[r²SCAN] Cu12Zn3Ge in P4/mmm: states at the Fermi level per eV per atom of its element (Cu 3d) = 0.091, states at the Fermi level per eV per atom of its element (Zn 3d) = 0.006, states at the Fermi level per eV per atom of its element (Ge 4s) = 0.071, states at the Fermi level per eV per atom of its element (Ge 4p) = 0.46
[r²SCAN] Ga2Pd5Ge in Pbam: states at the Fermi level per eV per atom of its element (Pd 4d) = 0.28, states at the Fermi level per eV per atom of its element (Ga 4s) = 0.059, states at the Fermi level per eV per atom of its element (Ga 4p) = 0.42, states at the Fermi level per eV per atom of its element (Ge 4s) = 0.086, states at the Fermi level per eV per atom of its element (Ge 4p) = 0.31
[r²SCAN] Al4AuSr in Cmcm: states at the Fermi level per eV per atom of its element (Sr 4d) = 0.33, states at the Fermi level per eV per atom of its element (Au 5d) = 0.053, states at the Fermi level per eV per atom of its element (Al 3p) = 0.22
[r²SCAN] MoVTa2 in Fm-3m: states at the Fermi level per eV per atom of its element (Ta 5d) = 0.61, states at the Fermi level per eV per atom of its element (V 3d) = 0.92, states at the Fermi level per eV per atom of its element (Mo 4d) = 0.44
[r²SCAN] ZnCuRu in P4/nmm: states at the Fermi level per eV per atom of its element (Ru 4d) = 0.96, states at the Fermi level per eV per atom of its element (Cu 3d) = 0.087, states at the Fermi level per eV per atom of its element (Zn 3d) = 0.014
[r²SCAN] In2AuAg in Amm2: states at the Fermi level per eV per atom of its element (Ag 4d) = 0.044, states at the Fermi level per eV per atom of its element (Au 5d) = 0.068, states at the Fermi level per eV per atom of its element (In 5s) = 0.11, states at the Fermi level per eV per atom of its element (In 5p) = 0.34
[r²SCAN] Ga2In3NiY3 in P-62m: states at the Fermi level per eV per atom of its element (Y 4d) = 0.48, states at the Fermi level per eV per atom of its element (Ni 3d) = 0.18, states at the Fermi level per eV per atom of its element (In 5s) = 0.017, states at the Fermi level per eV per atom of its element (In 5p) = 0.15, states at the Fermi level per eV per atom of its element (Ga 4s) = 0.012, states at the Fermi level per eV per atom of its element (Ga 4p) = 0.12
[r2SCAN+U] PdCu5Y2Ba4O14 in Pmmm: states at the Fermi level per eV per atom of its element (Ba 5d) = 0.034, states at the Fermi level per eV per atom of its element (Y 4d) = 0.007, states at the Fermi level per eV per atom of its element (Cu 3d) = 0.18, states at the Fermi level per eV per atom of its element (Pd 4d) = 0.91, states at the Fermi level per eV per atom of its element (O 2p) = 0.36